At the HSE06+D3 level, C4H12I4N2 (P-1) (external pressure of 3 GPa) (remark: doubtful) shows a CBM effective mass of 1.17 mₑ.

At the r2SCAN level, Bi2 Ca1 O6 (P-31m) shows a CBM effective mass of 0.37 mₑ.

According to HSE06, Cd1 K2 O4 Ti1 (I-4) (+2.25% shear deformation between [001] and [110]) (remark: doubtful: it relaxed to a cell whose proportions differ from the given one's by over 8%) has a CBM effective mass of 0.65 mₑ.

According to SCAN+rVV10, C2 F2 O4 Xe1 (C2/m) (external pressure of 1.5 GPa) has a CBM effective mass of 2.13 mₑ.

At the AM05 level, calcium carbide (I4/mmm) (+1.5% biaxial strain parallel to (001)) shows a CBM effective mass of 0.45 mₑ.

At the r2SCAN level, Mg4Zn3O7 (R-3m) (at 2 GPa) shows a CBM effective mass of 0.36 mₑ.

At the r2SCAN level, Fe2 O12 Te3 (P21/c) (remark: not the ground state) shows a CBM effective mass of 1.69 mₑ.

According to HSE06+D3(BJ), C8H8Br4 (P21/c) (external pressure of 2 GPa) (remark: doubtful) has a CBM effective mass of 1.86 mₑ.

At the r2SCAN level, Hf2GeSiO8 (I-4) (+1.5% biaxial strain in the (001) plane, other dimensions held) shows a CBM effective mass of 1.38 mₑ.

At the mTASK level, ZnIn2Se4 (P-42m) shows a CBM effective mass of 0.20 mₑ.

At the PBEsol level, Al1 Ca2 Cr1 F10 (P-1) (remark: doubtful) shows a CBM effective mass of 6.65 mₑ.

At the r2SCAN level, anti-Ruddlesden–Popper Ca4Bi2O (+2.4% shear deformation between [001] and [100]) shows a CBM effective mass of 0.24 mₑ.

At the r²SCAN+D3(BJ) level, Sb2SSe2 (R3m) shows a CBM effective mass of 0.22 mₑ.

According to PBEsol, Br5 Cs2 Li2 Na1 (P1) (-3% [100] uniaxial strain) has a CBM effective mass of 0.36 mₑ.

At the LDA level, BaSrHf2O6 (R3m) shows a CBM effective mass of 0.46 mₑ.

At the SCAN level, Br6 K1 Pb2 Tl1 (R3) shows a CBM effective mass of 0.58 mₑ.

At the r2SCAN level, Bi1 O6 Sr2 Ta1 (Fm-3m) (keeping the Ba2BiTaO6 lattice) shows a CBM effective mass of 0.60 mₑ.

At the mBJ level, Cs3 O4 Sb1 (Imm2) shows a CBM effective mass of 0.60 mₑ.

According to r2SCAN, GeO2 (C2/m) has a CBM effective mass of 0.53 mₑ.

At the r²SCAN+rVV10 level, B2 F2 O3 Sr1 (P31m) shows a CBM effective mass of 0.50 mₑ.

According to HISS, cubic Hf3N4 (I-43d) (+2.4% uniaxial strain along [111]) has a CBM effective mass of 0.39 mₑ.

According to rev-vdW-DF2, C4H3OsO4P (Cc) (remark: doubtful) has a CBM effective mass of 3.98 mₑ.

At the mBJ level, Ca1 Na1 Sn1 Tl1 (F-43m) (remark: doubtful: the gap is so narrow that the bands may be inverted) shows a CBM effective mass of 0.13 mₑ.

According to BLYP, Cd2 Se1 Te3 Zn2 (Amm2) has a CBM effective mass of 0.06 mₑ.